First-principles data

Within r²SCAN+rVV10, a Cl atom (bonded to Si, and to Mo of the surface; one of 2 alike) of intact adsorbed SiCl2 on bare Mo(110) (coverage 0.89 per nm²) (remark: at best metastable, as a reacted form is lower) is found to have a bonded Cl–Si distance of 2.23 Å, a chlorine–molybdenum bond distance to the surface of 2.63 Å and a vertical distance above the highest heavy atom of the adsorbate-free surface of 2.7 Å.

Within r²SCAN+rVV10, a Cl atom (in C2H6ClSi; bonded to Si, and to Ti of the surface) of reacted SiMe2Cl2 (split into C2H6ClSi (on Ti) and Cl (on Ti)) on bare TiN(100) (coverage 0.86 per nm²) (remark: other products may be lower) is found to have a bonded Cl–Si distance of 2.26 Å, a chlorine–titanium bond distance to the surface of 2.59 Å and a vertical distance above the highest heavy atom of the adsorbate-free surface of 2.5 Å.